First-principles data

amorphous HfO2 with 6.7 OH/nm², reaction O-H* + Hf(MeCp)2Me(OMe) → O-Hf(MeCp)2(OMe)* + CH4 (Hf(MeCp)2Me(OMe) = methoxo(methyl)bis(methylcyclopentadienyl)hafnium) at a full inhibitor layer of bis(dimethylamino)dimethylsilane (bound by SiMe2(NMe2)2 + H* → SiC4H12N* + C2H7N; 1.7 per nm²), 1.19 nm² cell
functional: r2SCAN+rVV10
remark: not checked against measurements; a surface atom is drawn up, over an unknown barrier; an unconfirmed saddle; one patch of a glass that a learned potential made
ΔE‡ relative to the separated reactants: 1.47 eV
energy barrier with respect to the adsorbed state: 2.17 eV
transition-state energy difference between the inhibited and uninhibited surfaces (inhibited − uninhibited, each at its best site): 2.09 eV

free-standing (011) slab of polar orthorhombic (Pca21) ZrO2 with 8 cation layers, polar axis c, bare, faces named by its polarization as cut
functional: r2SCAN+rVV10
remark: not checked against measurements; the film left that phase as it relaxed, and what it became depends on the search
excess stress per surface in the direction of the 5.27 Å cell edge (positive values tensile): -4.01 N/m
half the slab's total excess 2D stress perpendicular to the 5.27 Å lattice vector (tensile positive): 8.88 N/m
absolute off-diagonal in-plane component of the excess stress tensor per face, with one axis along the 5.27 Å cell edge: 0.02 N/m

the reaction MoCp(CO)2(NO)* → MoCp(CO)(NO)* + CO* on Mo(111)
functional: rev-vdW-DF2
remark: this method missed its lab check; it probably has a faster way to split
intrinsic activation energy of the surface step, from the adsorbed reactant: 0.13 eV
transition-state energy referenced to the vapor-phase reactant: -5.36 eV

AlN (wurtzite), Zn content 8.33% and Zr content 8.33% of cation sites, (0001) film at +2% biaxial strain, one quasi-random Al40Zn4Zr4N48 cell
functional: r2SCAN meta-GGA
remark: the same calculation in r2SCAN+rVV10 missed its lab check
ε∞,⊥: 4.72
out-of-plane optical dielectric constant (parallel to c): 4.97

MgIn3 (Pm-3m), averaged over orientations, single crystal with fully diffuse surfaces
functional: RPBE + a Boltzmann size-effect model
remark: not checked against measurements; its bulk resistivity comes from a calculation that missed its lab check
ρ_film (5 nm, 295 K): 18.7 uOhm cm
ρ_film (10 nm, 295 K): 14.2 uOhm cm
ρ_film (20 nm, 295 K): 11.8 uOhm cm
ρ_film (50 nm, 295 K): 10.3 uOhm cm

reaction Al(C2H5)(acac)* → Al(acac)* + C2H5* on Al/Co-terminated CoAl(110), acac: acetylacetonate
functional: harmonic transition-state theory on r2SCAN+rVV10//rev-vdW-DF2
remark: the same calculation in rev-vdW-DF2 missed its lab check on barriers; the slab's lower magnetic state isn't used
log10 of the reverse rate coefficient in s⁻¹ per surface site at 300 °C, for unit coverages of the reacting species: 7.8

2H-WSe2 (P63/mmc, hexagonal), titanium interstitial
functional: DD-RSH-CAM
remark: a lower state may be missing; this method missed its lab check
q_max (stable charge states): 2 e
lowest charge state that is stable: 0.00 e

6-coordinate surface site on α-AlF3(01-12), ligand transfer F* + BCl3 → Cl* + BFCl2, which hands Cl to a top Al atom (originally bonded to 6 F; already with 1 Cl in place of as many F), 1.92 nm² cell
functional: RPBE//r2SCAN+rVV10
remark: not checked against measurements; the ligand ends on another atom
ΔEr from isolated reactants to desorbed products: -0.12 eV

symmetric [010] tilt grain boundary on the (302) plane in rutile TiO2
functional: r2SCAN meta-GGA
remark: not checked against measurements; may depend on the cell's size; a lower structure may exist; the boundary is a wide layer
work of separation from the relaxed surface energies of the pristine crystal: 2.14 J/m²

gas-phase bond cleavage in SiF2ClBr⁻ yielding SiF2Br + Cl⁻
functional: ωB97M-V//ωB97X-D3(BJ)
remark: not checked against measurements
dissociation energy D_0: 2.02 eV

gaseous OsI3, name: osmium triiodide
functional: r2SCAN-D4//ωB97X-D3(BJ)
remark: not checked against measurements
IP_vert: 7.99 eV
adiabatic ionisation potential (AIP): 7.75 eV
EA_ad: 2.94 eV

TiSi2 (Cmcm, orthorhombic), random vacancies on the Si sublattice, 6.1 per 100 lattice sites, or 9% of the Si sites
functional: r2SCAN on PBEsol geometries
rough proportion of the projected density of states (PDOS) at the Fermi energy due to titanium: 87 %
rough proportion of the projected density of states (PDOS) at the Fermi energy due to silicon: 13 %

normal Hf-O bond near the interface of a-HfO2 on a-SiO2, 2.1 Å into the amorphous HfO2 from interface 1, total charge 0, reaction: Hf-O + H2 → Hf-H + H-O
functional: r2SCAN+rVV10 + transition-state theory with a kT/h prefactor
remark: one path at one site in one model; not checked against measurements
decadic logarithm of the forward rate constant in 1/s, corrected for zero-point energy, at 125 °C: -12.1
decadic logarithm of the forward rate constant in 1/s, corrected for zero-point energy, at 400 °C: -1.6

dissociative electron attachment to gas-phase SiF4 yielding F⁻ and SiF3
functional: PBE0-D3(BJ)//ωB97X-D3(BJ)
remark: not checked against measurements
thermochemical threshold Eth(0 K): 3.52 eV

otherwise H-terminated Ge(001)-(2×1), reaction SiH3CH3(g) → SiH3* + CH3* (dissociative adsorption) at the two atoms of one dimer (bare Ge and bare Ge), 2.56 nm² cell
functional: HSE06-D3(BJ)//r2SCAN+rVV10
remark: not checked against measurements
pre-reaction adsorption energy, negative when bound: -0.61 eV
E(product) − E(separated reactants): -1.70 eV

amorphous In-Ga-Zn oxide (In:Ga:Zn = 5:1:6), O atom (bonded to 1 In and 3 Zn; 3.89 Å from the defect) at interstitial H (charge +1; as a hydroxyl; nearest metals Zn at 2.3 Å, In at 2.4 Å, In at 2.5 Å, Zn at 2.6 Å and In at 3.0 Å)
functional: HSE06 on r2SCAN geometries
remark: such values missed their lab check; a learned potential made the glass
¹⁷O quadrupolar coupling constant C_Q: 2.25 MHz

Ag at the coincidence interface between Cu(111) and bilayer graphene, substituting on the most open Cu site, one solute atom per 0.66 nm², matched at 12:13 surface cells, rotated by 16.1°, graphene strained by -1.5% and -1.5%
functional: r2SCAN+rVV10
remark: not checked against measurements; an idealized interface, with no sites tried inside the graphene
E_seg relative to a substitutional site in bulk Cu (negative if bound): -0.55 eV

Si (Fd-3m, cubic), In replacing Si at the 90° Lomer dislocation, Burgers vector 1/2⟨110⟩, line along ⟨110⟩, glide plane (001), core structure: 5/7 ring, one defect per 15.4 Å of line
functional: r2SCAN meta-GGA
remark: this method missed its lab check; the crystal between the cell's cores is strongly sheared
defect–dislocation interaction energy at defect charge q = -1, with attraction counted as positive: 1.50 eV

amorphous Al2O3 with 7.2 F per nm², surface Al atom (bonded to F and 4 O, and to N of the adsorbate; 1.7 Å below the adsorbate-free surface's top heavy atom) beside intact adsorbed N2H4, coverage 0.90 per nm²
functional: r2SCAN on r2SCAN+rVV10 geometries
remark: one small patch, and a learned potential made the glass; the surface is metastable, as it has a lower form
ground-state Bader charge of Al: 2.51 e
final-state Bader charge of Al, including the core-hole charge: 2.95 e

bixbyite In2O3 (Ia-3, cubic), oxygen self-interstitial, charge +1, C1 symmetry, local vibrational mode: the only one, mainly a stretch of O-O
functional: r2SCAN meta-GGA
remark: its lab check passed, but had no case like this
harm. freq.: 1045 cm^-1
harmonic LVM frequency with the defect's ¹⁶O replaced by ¹⁸O: 1016 cm^-1
harmonic LVM frequency (¹⁸O instead of ¹⁶O on one atom 1.36 Å away from the defect oxygen): 1016 cm^-1

MgO, hydrogen interstitial adjacent to the hydrogen interstitial, charge -1, spin 1/2, about D2h symmetry, nucleus: Mg with 2 H at 1.76 Å and 4 O at 2.03 to 2.14 Å, 1.76 Å from the atom with the most spin, mean of 2 alike
functional: HSE06 hybrid DFT
remark: this charge is never the stable one; the isotropic part lacks core polarization
principal value of A(²⁵Mg) with the lowest magnitude: 5.83 MHz
magnesium-25 hyperfine interaction along the principal axis of second-strongest coupling: 7.36 MHz
²⁵Mg principal hyperfine coupling constant of largest magnitude: 7.75 MHz

clean (111) surface of copper, surface Cu atom (bonded to 9 Cu, and to O of the adsorbate; 0.1 Å above the adsorbate-free surface's top heavy atom) beside intact adsorbed H2O, coverage 1.14 per nm²
functional: r2SCAN ΔSCF on r2SCAN+rVV10 geometries
Cu 2p3/2 core-level binding energy (CLBE, Fermi-level reference, aligned to one measured peak): 932.42 eV
copper 2p3/2 core-electron binding energy shift (ΔCEBE) from the same level in the substrate: -0.38 eV
initial-state component of the Cu 2p3/2 binding energy shift with respect to the substrate line: -0.40 eV
Cu 2p3/2 final-state shift vs. the substrate line: 0.02 eV

(2×1)-reconstructed Si0.5Ge0.5(100) with each dimer atom capped by a single H, Cl atom (bonded to Ge of the surface) of reacted Cl2 (split into Cl (on Ge) and Cl (on Si)), coverage 0.82 per nm²
functional: r2SCAN ΔSCF on r2SCAN+rVV10 geometries
remark: one random arrangement of the alloy; other products may be lower
EB(Cl 2p3/2) (adsorbate-free surface E_vac = 0, calibrated to one experimental line): 203.26 eV

amorphous SiO2 with 4.1 OH/nm², reaction O-[C4H12NSi]* + Hf(OiPr)4 → O-Hf(OiPr)3* + [C4H12NSi]OiPr (Hf(OiPr)4 = tetraisopropoxohafnium) at a full inhibitor layer of bis(dimethylamino)dimethylsilane (bound by SiMe2(NMe2)2 + H* → SiC4H12N* + C2H7N; 2.1 per nm²), 1.45 nm² cell
functional: r2SCAN+rVV10
remark: an unconfirmed saddle; one patch of a glass that a learned potential made; the slab has a lower form
shorter of the two reacting Si-O distances at the TS: 1.75 Å
longer of the two reacting Si-O distances at the TS: 2.03 Å
shorter of the two reacting Hf-O distances at the TS: 2.32 Å
longer of the two reacting Hf-O distances at the TS: 2.38 Å